DFT results

We ran transition-state theory on HSE06-D3(BJ)//r2SCAN+rVV10 with a ωB97M-V cluster correction on the reaction O-SiHCl2* + NH2 → O-SiCl2* + NH3 (hydrogen abstraction by a radical; following O-H* + SiHCl3 → O-SiHCl2* + HCl; the grafted Si is bonded to one O of the surface) on (101) surface of α-cristobalite SiO2 with 4.9 Q³ silanols per nm² (1.63 nm² surface cell) (remark: not checked against measurements; depends by tenths of an eV on whether the radical is hydrogen-bonded; depends on whether the radical takes a hydrogen bond) and found that its log10(r/s⁻¹) per free site from the gas at 1 Torr and 100 °C is 0.8, its log10(r/s⁻¹) per free site from the gas at 1 Torr and 200 °C is 1.5, its log10(r/s⁻¹) per free site from the gas at 1 Torr and 300 °C is 1.9 and its log10(r/s⁻¹) per free site from the gas at 1 Torr and 400 °C is 2.3.
When the etch step (*Si)2(*SiF)Si• + HCl(g) → (*Si)2(*SiF)SiCl + H(g) (the dangling bond taking Cl from HCl) on F-Si(100) surface (2×1, 1 F on each dimer atom) (1.18 nm² supercell) is calculated with transition-state theory on rev-vdW-DF2//r2SCAN+rVV10 (remark: r2SCAN+rVV10 missed its lab check on barriers; semilocal DFT tends to lower or remove radicals' barriers), the log10(r/s⁻¹) for barrier crossing per vacant site from the gas at 1 Torr and 25 °C is -4.3, the log10(r/s⁻¹) for barrier crossing per vacant site from the gas at 1 Torr and 250 °C is -0.7, the log10(r/s⁻¹) for barrier crossing per vacant site from the gas at 1 Torr and 600 °C is 1.4, the log10 of the forward rate constant (s⁻¹) at 25 °C, starting from the adsorbed reactant is 1.0, the log10 of the forward rate constant (s⁻¹) at 250 °C, starting from the adsorbed reactant is 6.3 and the log10 of the forward rate constant (s⁻¹) at 600 °C, starting from the adsorbed reactant is 9.3.